DFT results

Crystal; System; Method; Remark; ⁷¹Ga QCC (C_Q) [MHz]
a-InGaZnO (In:Ga:Zn = 2:1:2); "Ga atom (bonded to 4 O; to 5 O without the defect; 2.93 Å from the defect) at interstitial H (charge +1; as a hydroxyl; nearest metals In at 2.5 Å, Ga at 2.7 Å, In at 2.7 Å, In at 2.9 Å and Ga at 2.9 Å)"; LAK on r2SCAN geometries; "such values missed their lab check; a learned potential made the glass"; -22.9